formula & space group & case & method & calculated bandgap [eV] \\
\hline
PtZn7Ni & Fmm2 & - & HSEsol & 0.0 \\
Ga2 Se6 Zn3 & R3 & biaxial ε∥ = +2%, (10-10) plane & HSE06 & 2.1 \\